DFT results

GW (G0W0 from r2SCAN) run on SrCaO2 in R-3m finished: calculated Eg (direct) = 6.16 eV, Z_VBM = 0.77, Z(CBM) = 0.85, calculated band gap with SOC = 5.87 eV, calculated Eg^dir (with SOC) = 6.15 eV